Computed values

PBEsol gives the (11-20) surface of HgSnBi2 in R-3m (8.8 Å film) a calculated energy gap of 0.00 eV.

HSE06 predicts that Ga1 Li1 Si1 in F-43m has a calculated energy gap of 0.59 eV.

PBEsol+DMFT predicts that an isolated sheet of Br6 Ge1 Mn2 in C2/m (2L) has a calculated energy gap of 3.41 eV.

PBEsol predicts that a (010)-oriented surface of Ag1 Cs2 Cu1 O4 in Amm2 (t_film = 13.0 Å) has a calculated energy gap of 0.63 eV.

MS0 gives a (010)-oriented surface of As1 Cs1 H1 in C2/m (t_film = 8.5 Å) a calculated energy gap of 0.40 eV.

vdW-DF3-opt1 gives Ba1 Ga1 Ir2 Sn1 in P4/nmm a calculated energy gap of 0.00 eV.

HSE06 predicts that the (100) surface of LaBi2Sb2 in Cmcm (6.7 Å film) has a calculated energy gap of 0.00 eV.

HSE06 predicts that a (001)-oriented film of As2 Zr3 (approximately 10 Å thick, with Ta on the outermost Zr sites) has a calculated energy gap of 0.00 eV.

optB88-vdW gives a (11-20)-oriented surface of ordered Ta0.5Nb1.5CN in P-6m2 (t_film = 4.5 Å) a calculated energy gap of 0.00 eV.

SOGGA predicts that Ca1 Ge2 Rh2 in P4/nmm has a calculated energy gap of 0.00 eV.

PBEsol predicts that a (10-11)-oriented surface of Ga2 Ru2 V3 in R-3m (t_film = 10.7 Å) has a calculated energy gap of 0.00 eV.

HSE06 gives LiBaBiCl6 in P312 a calculated energy gap of 4.95 eV.

PBEsol+DMFT gives a (100)-oriented surface of Co2 Ga1 Zn2 in P4/mbm (t_film = 5.9 Å) a calculated energy gap of 0.00 eV.

PBEsol predicts that a (001)-oriented surface of Ge2 W1 in Pnma (t_film = 17.1 Å) has a calculated energy gap of 0.00 eV.

HISS gives the (101) surface of K3OBr in P4/mbm (10.6 Å film) a calculated energy gap of 1.89 eV.

AM05 predicts that a (101)-oriented surface of Mo2 Ti3 Zn1 in P4/mmm (t_film = 12.0 Å) has a calculated energy gap of 0.00 eV.